{"compound": "clean ruthenium (0001) surface", "system": "bis(ethylcyclopentadienyl)ruthenium adsorbed on a full inhibitor layer of FC6H4NH2 (bound by FC6H4NH2 → C6H5NF* + ½ H2; 2.5 per nm²), 1.57 nm² periodic slab model", "method": "transition-state theory on r2SCAN+rVV10", "remark": "not checked against measurements; with estimated vibrations", "Arrhenius desorption activation energy of the intact molecule at 250 °C [eV]": 0.77, "log₁₀ of the Arrhenius prefactor for desorption of the intact molecule, in s⁻¹, at 250 °C": 18.2, "base-10 logarithm of the rate constant for desorption of the intact molecule in s⁻¹ at 150 °C": 9.0, "base-10 logarithm of the rate constant for desorption of the intact molecule in s⁻¹ at 250 °C": 10.8, "base-10 logarithm of the rate constant for desorption of the intact molecule in s⁻¹ at 350 °C": 12.0}
{"compound": "amorphous HfO₂ surface bearing 6.7 OH groups per nm²", "system": "bis(cyclopentadienyl)cobalt adsorbed, 1.19 nm² periodic slab model", "method": "transition-state theory on rev-vdW-DF2//r2SCAN+rVV10", "remark": "not checked against measurements; one patch of a glass that a learned potential made", "Arrhenius desorption activation energy of the intact molecule at 250 °C [eV]": 0.78, "base-10 logarithm of the rate constant for desorption of the intact molecule in s⁻¹ at 150 °C": 7.7, "base-10 logarithm of the rate constant for desorption of the intact molecule in s⁻¹ at 250 °C": 9.5, "base-10 logarithm of the rate constant for desorption of the intact molecule in s⁻¹ at 350 °C": 10.6, "base-10 logarithm of the rate constant for desorption of the intact molecule in s⁻¹ at 450 °C": 11.5}
{"compound": "clean tungsten (110) surface", "system": "HfCl4 adsorbed on a full inhibitor layer of (dimethylamino)dimethyl(3,3,3-trifluoropropyl)silane (bound by SiMe2(C2H4CF3)(NMe2) → SiC6H13NF3* + CH3*; 1.3 per nm²), less one molecule per cell,, 1.48 nm² periodic slab model", "method": "transition-state theory on optB88-vdW//r2SCAN+rVV10", "remark": "not checked against measurements; with estimated vibrations", "Arrhenius desorption activation energy of the intact molecule at 250 °C [eV]": 2.57, "base-10 logarithm of the rate constant for desorption of the intact molecule in s⁻¹ at 150 °C": -12.3, "base-10 logarithm of the rate constant for desorption of the intact molecule in s⁻¹ at 250 °C": -6.4, "base-10 logarithm of the rate constant for desorption of the intact molecule in s⁻¹ at 350 °C": -2.5}
{"compound": "bare TiN(100) surface", "system": "tricarbonyl(trimethylenemethane)ruthenium adsorbed on a full inhibitor layer of (dimethylamino)dimethyl(octyl)silane (bound by SiMe2(nOct)(NMe2) → SiC12H28N* + ½ H2; 1.1 per nm²), less one molecule per cell,, 1.78 nm² periodic slab model", "method": "transition-state theory on optB88-vdW//r2SCAN+rVV10", "remark": "not checked against measurements; its electronic state is in doubt; with estimated vibrations", "Arrhenius desorption activation energy of the intact molecule at 250 °C [eV]": 1.52, "base-10 logarithm of the rate constant for desorption of the intact molecule in s⁻¹ at 150 °C": 1.5, "base-10 logarithm of the rate constant for desorption of the intact molecule in s⁻¹ at 250 °C": 5.0, "base-10 logarithm of the rate constant for desorption of the intact molecule in s⁻¹ at 350 °C": 7.3}